DFT results

Compound  Space group  Method  Formation energy [eV/atom]
Ca3LaPt8  R3m, No. 160  r2SCAN  -1.06
CsTiF5  Immm  r2SCAN  -3.55